Relaxed structures from a DFT study of the reaction O-H* + InMe2(dmp) → O-InMe(dmp)* + CH4 (first ligand exchange; dmp = 3-dimethylaminopropyl) on hydroxylated bixbyite In2O3(111), with 3.4 bridging OH per nm²

They can include metastable forms and reference structures, such as a clean host or a free molecule. Learned potentials proposed many of the starting structures, and made any amorphous part.

A slab (C6H26In49NO78), relaxed in r2SCAN+rVV10 with the first 49 atoms held:
160
Lattice="14.3236 0 0 -7.1618 12.4046 0 0 0 30" pbc="T T F"
H 4.276 0.312 6.001
H 11.913 3.546 6
H 5.291 8.563 6
H 0.086 6.326 6.257
H -1.729 9.163 6.256
H 1.632 9.319 6.257
O 4.125 0.157 6.938
O 12.12 3.493 6.937
O 5.232 8.755 6.94
O -0.043 6.332 7.211
O 1.694 9.202 7.21
O -1.659 9.272 7.21
O 3.449 5.996 7.622
O -3.697 6.417 7.621
O 0.241 12.394 7.621
O 8.838 3.029 7.812
O 5.363 3.233 7.812
O 7.277 6.14 7.812
O 10.528 0.131 7.859
O 2.008 3.218 7.858
O 8.942 9.053 7.859
In -1.904 5.331 8.169
In 3.492 8.091 8.17
In -1.595 11.385 8.169
In 3.666 1.933 8.328
In 7.031 1.986 8.265
In 10.812 2.209 8.328
In 9.084 5.096 8.264
In 5.364 5.319 8.264
In 7 8.26 8.328
In -0.003 8.269 8.389
In 1.7 5.216 8.525
In -3.497 8.32 8.525
In 1.79 11.269 8.525
In 0.347 2.245 8.673
In -5.394 10.978 8.673
In 5.04 11.583 8.672
O 1.87 0.644 8.817
O 12.826 1.298 8.816
O 6.782 10.46 8.818
O -0.257 4.351 9.133
O 3.517 10.007 9.134
O -3.268 10.448 9.133
O 5.279 0.783 9.196
O 11.002 4.181 9.196
O 5.197 7.437 9.195
O -1.653 7.294 9.305
O 1.667 7.327 9.305
O -0.021 10.185 9.306
O 7.332 2.226 10.336
O 5.461 4.935 10.323
O 8.724 5.186 10.338
O 10.543 1.834 10.548
O 3.476 2.351 10.52
O 7.451 8.206 10.521
O 1.943 4.894 10.685
O -3.909 8.276 10.689
O 1.964 11.643 10.717
O 0.3 2.03 10.838
O -5.553 11.146 10.831
O 5.248 11.643 10.852
In 12.549 1.352 11.144
In 2.053 0.873 11.165
In 5.394 1.308 11.183
In 10.499 4.032 11.208
In 5.573 7.08 11.21
In 6.89 10.183 11.161
In 0.008 4.151 11.298
In -3.584 10.34 11.3
In 7.163 4.115 11.364
In 3.817 4.231 11.449
In -2.067 7.391 11.448
In 3.562 10.313 11.355
In 8.774 1.177 11.531
In 1.794 6.946 11.466
In 8.903 6.976 11.461
In 0.287 10.463 11.459
O -0.291 6.264 11.752
O 1.872 9.027 11.844
O -1.599 9.547 11.758
O -1.921 3.405 11.922
O 5.201 9.05 11.965
O -3.264 12.394 11.953
O 6.86 0.058 12.077
O 10.834 5.914 12.126
O 3.776 6.414 12.106
O 5.603 3.035 12.383
O 8.888 3.255 12.393
O 6.998 6.016 12.375
O 1.633 0.983 13.303
O 12.681 0.982 13.264
O 7.27 10.455 13.259
O 0.279 3.971 13.472
O 3.321 4.072 13.452
O 9.029 7.467 13.464
O -3.88 10.19 13.461
O 3.538 10.646 13.54
O 9.074 0.737 13.647
O 1.503 6.964 13.79
O -1.876 7.63 13.753
In -0.347 6.043 13.917
In -1.8 9.695 13.921
O 0.342 10.276 13.85
In -1.667 3.084 14.084
In 2.067 9.07 14.123
In 5.392 9.47 14.14
In -3.735 12.347 14.108
In 7.125 0.079 14.188
In 7.161 12.373 14.207
In 3.518 6.056 14.3
In 10.653 6.336 14.318
In 10.982 0.18 14.417
In 5.198 3.184 14.446
In 7.277 6.295 14.449
In 8.76 9.287 14.448
In 1.879 2.942 14.466
In 8.952 2.951 14.473
O 3.844 8.107 14.726
O -1.987 5.083 14.778
O -1.856 11.616 14.791
O 7.014 2.124 14.897
O 8.947 5.042 14.894
O 5.472 5.232 14.899
O 3.66 1.845 15.04
O 10.902 2.321 14.964
O 6.936 8.298 15.052
O 5.598 11.403 15.28
O 0.028 1.969 15.374
O -5.439 11.404 15.392
O 2.198 4.791 15.722
O -4.06 8.135 15.682
H -0.506 8.109 15.671
H -0.115 1.948 16.327
H 0.606 6.868 16.328
H -0.213 10.358 16.347
H -5.383 11.529 16.346
C 0.156 7.851 16.5
O 3.175 12.265 16.489
H 2.511 4.662 16.622
H -4.222 7.978 16.617
N 1.221 8.852 16.643
H 4.365 8.948 16.693
H 10.196 0.77 16.783
C 0.596 10.125 17.038
H 1.327 10.934 17.007
H 2.613 7.455 17.344
In 5.03 11.437 17.328
H -0.457 7.795 17.411
C 2.085 8.325 17.744
C 4.425 9.407 17.684
H 12.743 1.648 17.801
H 0.17 10.053 18.05
H -0.086 0.709 18.085
C 13.157 0.74 18.245
H 5.203 8.861 18.219
C 3.073 9.283 18.398
H 1.395 7.966 18.525
H 2.577 10.246 18.543
H 12.985 0.778 19.32
H 3.237 8.903 19.41

A slab (C6H26In49NO78), relaxed in r2SCAN+rVV10 with the first 49 atoms held:
160
Lattice="14.3236 0 0 -7.1618 12.4046 0 0 0 30" pbc="T T F"
H 4.276 0.312 6.001
H 11.913 3.546 6
H 5.291 8.563 6
H 0.086 6.326 6.257
H -1.729 9.163 6.256
H 1.632 9.319 6.257
O 4.125 0.157 6.938
O 12.12 3.493 6.937
O 5.232 8.755 6.94
O -0.043 6.332 7.211
O 1.694 9.202 7.21
O -1.659 9.272 7.21
O 3.449 5.996 7.622
O -3.696 6.416 7.621
O 0.241 12.394 7.621
O 8.838 3.029 7.812
O 5.363 3.233 7.812
O 7.277 6.14 7.812
O 10.528 0.13 7.859
O 2.008 3.218 7.858
O 8.942 9.052 7.859
In -1.904 5.331 8.169
In 3.492 8.091 8.17
In -1.595 11.385 8.169
In 3.666 1.933 8.328
In 7.031 1.986 8.265
In 10.812 2.209 8.328
In 9.084 5.096 8.264
In 5.364 5.319 8.264
In 7 8.26 8.328
In -0.003 8.269 8.389
In 1.7 5.216 8.525
In -3.497 8.32 8.525
In 1.79 11.269 8.525
In 0.347 2.245 8.673
In -5.394 10.978 8.673
In 5.04 11.583 8.672
O 1.87 0.644 8.817
O 12.826 1.298 8.816
O 6.782 10.46 8.818
O -0.257 4.351 9.133
O 3.517 10.007 9.134
O -3.268 10.448 9.133
O 5.279 0.783 9.196
O 11.002 4.181 9.196
O 5.198 7.437 9.195
O -1.653 7.294 9.305
O 1.667 7.327 9.305
O -0.021 10.185 9.306
O 7.325 2.226 10.34
O 5.448 4.94 10.329
O 8.723 5.188 10.338
O 10.543 1.834 10.546
O 3.473 2.349 10.527
O 7.452 8.206 10.522
O 1.941 4.889 10.684
O -3.901 8.277 10.693
O 1.955 11.652 10.704
O 0.3 2.032 10.838
O -5.55 11.139 10.834
O 5.264 11.647 10.842
In 12.549 1.353 11.148
In 2.045 0.869 11.177
In 5.387 1.308 11.188
In 10.497 4.035 11.209
In 5.565 7.083 11.215
In 6.894 10.18 11.174
In 0.001 4.15 11.304
In -3.58 10.336 11.314
In 3.58 10.329 11.313
In 7.159 4.118 11.366
In 0.267 10.481 11.435
In 8.772 1.183 11.53
In 3.812 4.229 11.462
In 1.779 6.93 11.452
In 8.903 6.979 11.463
In -2.062 7.39 11.459
O -0.292 6.263 11.77
O 1.856 9.032 11.772
O -1.591 9.539 11.788
O -1.927 3.405 11.923
O 5.199 9.047 11.969
O -3.268 12.391 11.957
O 6.852 0.05 12.087
O 10.837 5.919 12.132
O 3.757 6.432 12.124
O 5.599 3.037 12.39
O 8.886 3.262 12.393
O 6.993 6.017 12.373
O 1.618 0.967 13.317
O 12.679 0.981 13.263
O 7.26 10.461 13.275
O 0.274 3.971 13.471
O 3.313 4.083 13.463
O 9.028 7.467 13.464
O -3.873 10.181 13.477
O 3.548 10.67 13.454
O 9.065 0.747 13.635
O 1.485 7.001 13.803
O -1.864 7.623 13.797
In 2.105 9.101 13.939
O 0.365 10.262 13.908
In -0.343 6.042 13.954
In -1.782 9.681 13.966
In -1.673 3.073 14.088
In -3.741 12.338 14.115
In 7.132 0.074 14.203
In 5.381 9.491 14.164
In 3.494 6.076 14.324
In 10.65 6.335 14.329
In 7.132 12.366 14.251
In 10.972 0.172 14.416
In 7.272 6.294 14.448
In 1.872 2.933 14.464
In 8.952 2.948 14.475
In 5.19 3.192 14.455
In 8.751 9.286 14.452
O -1.997 5.068 14.779
O 3.786 8.161 14.758
O -1.85 11.616 14.793
O 7.011 2.127 14.909
O 8.941 5.04 14.895
O 5.454 5.249 14.898
O 3.656 1.842 15.036
O 10.896 2.3 14.973
O 6.92 8.292 15.04
O 5.533 11.4 15.306
O 0.018 1.972 15.378
O -5.452 11.396 15.405
O 2.168 4.8 15.687
O -4.096 8.121 15.694
H -0.159 1.96 16.327
O 2.974 11.95 16.319
H -5.4 11.507 16.36
H 2.324 4.774 16.636
H -4.239 7.972 16.633
H 9.751 0.318 16.746
H 4.366 8.744 16.96
H 12.403 1.63 17.435
In 4.808 11.355 17.414
H 5.893 8.864 17.803
C 4.862 9.223 17.811
H -0.426 0.824 18.007
C 12.806 0.844 18.081
H 1.293 11.513 18.267
H 2.203 9.458 18.405
H 12.555 1.089 19.113
H 3.889 7.808 19.145
C 4.142 8.875 19.109
H 9.105 0.477 19.192
C 1.77 11.803 19.203
C 2.838 9.648 19.276
N 3.042 11.103 19.343
H 4.787 9.052 19.975
H 1.085 11.575 20.034
H 2.288 9.307 20.169
H 10.934 0.175 20.631
C 3.687 11.494 20.592
H 4.69 11.073 20.654
H 3.11 11.155 21.467

A slab (C6H26In49NO78), relaxed in r2SCAN+rVV10 with the first 49 atoms held:
160
Lattice="14.3236 0 0 -7.1618 12.4046 0 0 0 30" pbc="T T F"
H 4.276 0.312 6.001
H 11.913 3.546 6
H 5.291 8.563 6
H 0.086 6.326 6.257
H -1.729 9.163 6.256
H 1.632 9.319 6.257
O 4.125 0.157 6.938
O 12.12 3.493 6.937
O 5.232 8.755 6.94
O -0.043 6.332 7.211
O 1.694 9.202 7.21
O -1.659 9.272 7.21
O 3.449 5.996 7.622
O -3.697 6.417 7.621
O 0.241 12.394 7.621
O 8.838 3.029 7.812
O 5.363 3.233 7.812
O 7.277 6.14 7.812
O 10.528 0.131 7.859
O 2.008 3.218 7.858
O 8.942 9.053 7.859
In -1.904 5.331 8.169
In 3.492 8.091 8.17
In -1.595 11.385 8.169
In 3.666 1.933 8.328
In 7.031 1.986 8.265
In 10.812 2.209 8.328
In 9.084 5.096 8.264
In 5.364 5.319 8.264
In 7 8.26 8.328
In -0.003 8.269 8.389
In 1.7 5.216 8.525
In -3.497 8.32 8.525
In 1.79 11.269 8.525
In 0.347 2.245 8.673
In -5.394 10.978 8.673
In 5.04 11.583 8.672
O 1.87 0.644 8.817
O 12.826 1.298 8.816
O 6.782 10.46 8.818
O -0.257 4.351 9.133
O 3.517 10.007 9.134
O -3.268 10.448 9.133
O 5.279 0.783 9.196
O 11.002 4.181 9.196
O 5.197 7.437 9.195
O -1.653 7.294 9.305
O 1.667 7.327 9.305
O -0.021 10.185 9.306
O 7.323 2.239 10.335
O 5.456 4.942 10.328
O 8.72 5.215 10.338
O 10.553 1.844 10.532
O 3.48 2.338 10.53
O 7.45 8.201 10.52
O 1.938 4.879 10.69
O -3.911 8.276 10.7
O 1.949 11.654 10.682
O 0.286 2.02 10.847
O -5.543 11.142 10.835
O 5.265 11.646 10.844
In 6.903 10.183 11.134
In 2.05 0.872 11.184
In 5.421 1.278 11.21
In 12.534 1.338 11.187
In 10.502 4.05 11.211
In 5.56 7.062 11.2
In -0.004 4.132 11.313
In -3.568 10.336 11.307
In 3.557 10.347 11.29
In 7.167 4.13 11.371
In 8.77 1.198 11.493
In 3.818 4.213 11.458
In 1.778 6.924 11.451
In 8.894 6.992 11.488
In -2.062 7.393 11.461
In 0.267 10.491 11.454
O -0.301 6.246 11.774
O 1.882 9.022 11.765
O -1.593 9.527 11.77
O 5.185 9.046 11.894
O -1.938 3.384 11.963
O -3.262 12.385 11.957
O 6.885 0.051 12.148
O 3.759 6.417 12.117
O 10.809 5.946 12.157
O 5.606 3.042 12.376
O 8.893 3.327 12.393
O 6.979 6.034 12.396
O 12.655 0.913 13.328
O 1.625 0.969 13.319
O 7.256 10.418 13.251
O 3.567 10.679 13.448
O 9.168 0.834 13.497
O 0.275 3.947 13.483
O 3.341 4.069 13.467
O 8.933 7.489 13.521
O -3.842 10.168 13.469
O 1.488 6.979 13.811
O -1.867 7.615 13.802
O 0.373 10.201 13.812
In 2.113 9.084 13.944
In -0.35 6.021 13.954
In 5.346 9.497 13.994
In -1.751 9.684 13.956
In -1.677 3.027 14.126
In -3.687 12.325 14.115
In 3.499 6.052 14.31
In 10.648 6.338 14.342
In 7.147 12.331 14.268
In 0.188 12.403 14.338
In 1.892 2.913 14.445
In 5.251 3.168 14.445
In 10.894 0.129 14.521
In 8.992 2.93 14.466
In 7.28 6.297 14.472
In 8.792 9.339 14.475
O 3.83 8.141 14.691
O -2.006 5.041 14.774
O -1.778 11.61 14.791
O 7.065 2.119 14.9
O 8.958 5.045 14.909
O 5.479 5.253 14.911
O 3.696 1.836 15.027
O 10.916 2.242 15.077
O 6.866 8.405 15.207
O 0.008 1.947 15.392
O 5.61 11.248 15.41
O -5.427 11.422 15.372
O 2.188 4.767 15.688
O -4.077 8.121 15.693
O 1.962 11.857 15.709
H -0.161 1.949 16.34
H -5.333 11.651 16.351
H 2.315 4.759 16.641
H -4.236 7.963 16.629
H 1.919 11.99 16.66
In 6.138 9.707 16.932
H 2.956 1.579 17.082
H 3.448 9.919 17.197
H -5.464 9.665 17.261
H 3.918 8.23 17.437
H -2.93 12.03 17.39
C 4.165 9.261 17.689
H 1.329 1.701 17.803
C 2.326 1.272 17.921
C 8.051 9.526 17.979
N -4.933 12.218 17.96
H -3.62 10.574 18.11
H 8.033 8.456 18.22
C -3.596 11.661 18.173
H -6.867 12.228 18.695
H 4.115 9.4 18.77
H 2.748 1.667 18.859
C -5.891 11.831 19.005
C 8.319 10.335 19.237
H -3.186 11.952 19.153
H -5.088 9.982 19.727
H 7.521 10.185 19.972
H -5.626 12.329 19.954
